Computed values

compound, method, compression modulus [GPa]
cadmium thiogallate (CdGa2S4), PET-OMAD-S (machine-learned potential), 40